First-principles data

formula; case; method; remark; result
polar orthorhombic (Pca21) ZrO2 with Ce on 12.5% of the cation sites, with the dopants filling adjacent cation planes in turn, normal to the polar phase's c axis; stress-free, Zr28Ce4O64 cell, single domain, axis 1 the long one and 3 along the polarization as counted from fluorite; r2SCAN+rVV10; not checked against measurements; "elastic modulus C11 347 GPa; elastic modulus C22 379 GPa; elastic modulus C33 369 GPa; elastic modulus C23 131 GPa; elastic modulus C13 112 GPa; elastic modulus C12 144 GPa"
a-HfO2 (6.7 OH/nm²); "bis(cyclopentadienyl)dimethylhafnium adsorbed on a full inhibitor layer of trimethoxy(propyl)silane (bound by Si(nPr)(OMe)3 + H* → SiC5H13O2* + CH4O; 2.5 per nm²), less one molecule per cell,, supercell area of 1.19 nm²"; transition-state theory on optB88-vdW//r2SCAN+rVV10; "not checked against measurements; one patch of a glass that a learned potential made; with estimated vibrations"; "Arrhenius activation energy of molecular desorption at 250 °C 1.16 eV; log10 of the first-order rate constant for molecular desorption in s⁻¹ at 150 °C 4.0; log10 of the first-order rate constant for molecular desorption in s⁻¹ at 250 °C 6.6; log10 of the first-order rate constant for molecular desorption in s⁻¹ at 350 °C 8.4"